Simulation summary

formula	space group	case	theory	remark	F adsorption energy (r2SCAN) [eV]
Au$_{2}$IrPt$_{2}$Ru$_{2}$ (100) surface	Pnma, No. 62	-	DFT-r2SCAN	-	1.29
HfSi$_{6}$Ti$_{2}$	Cmcm, No. 63	slab: large	DFT-r2SCAN	−1.56 eV on another face	-2.05
N$_{6}$Nb$_{7}$Pt$_{2}$ (0001) surface	R3m, No. 160	slab: large	DFT-r2SCAN	-	-0.18
Co$_{2}$Ge$_{3}$ (11$\bar{1}$) surface	C2/c, No. 15	-	DFT-r2SCAN	-	-0.74
Nb$_{8}$TaTe (100) surface	P2$_{1}$/c, No. 14	slab: large	DFT-r2SCAN	-	-1.10
Cu$_{3}$Sb$_{2}$Te$_{3}$ (100) surface	Pmmn, No. 59	slab: large	DFT-r2SCAN	-	0.36
GeRu$_{3}$ (001) surface	P4/mmm, No. 123	slab: large	DFT-r2SCAN	-	-0.74
Ta3Co2Ga2	I4/mmm	(001) surface, slab: large	DFT-r2SCAN	-	-1.60
rutile NbO$_{2}$ (100) surface	P4$_{2}$/mnm, No. 136	-	DFT-r2SCAN	-	-1.98
C$_{12}$CuGe$_{4}$Mo$_{9}$Ti$_{6}$Zn (0001) surface	P3, No. 143	slab: large	DFT-r2SCAN	-	-0.72